When vanadium at the C position in silicon carbodiimide nitride in Aea2 is calculated with DD-RSH-CAM, the distance from the V atom to its nearest neighbour, N (charge +2) is 1.68 Å, the displacement of the V atom from the lattice site (charge +2) is 1.28 Å, the distance from the V atom to its nearest neighbour, N (charge +1) is 1.60 Å, the displacement of the V atom from the lattice site (charge +1) is 1.12 Å, the distance from the V atom to its nearest neighbour, N (charge 0) is 1.65 Å and the displacement of the V atom from the lattice site (charge 0) is 1.10 Å.